DFT results

Within DD-PBE0 on HSE06 geometries, Sc on Si's site in 3C-SiC (F-43m) (3C polytype, charge 0, spin 1/2, about C3v symmetry, nucleus: Si with 4 C at 1.88 to 1.89 Å, 3.3 Å from the atom with the most spin, mean of 3 alike) (remark: the isotropic part lacks core polarization) is found to have a Si-29 contact hyperfine constant of 2.63 MHz and a ²⁹Si anisotropic HFCC A$_{aniso}$ (A∥ = A$_{iso}$ + 2A_aniso) of -0.31 MHz.